Calculated properties

r2SCAN+U gives MgGaCrO₄ (magnesium gallium chromium oxide) in P4₁22 a modulus of rigidity (G) of 99.7 GPa, a Young's modulus of elasticity of 256 GPa, a Poisson's ratio ν of 0.29, a calculated density of 4.93 g/cm³, a bulk modulus of elasticity of 199 GPa and a universal anisotropy index A^U of 0.17.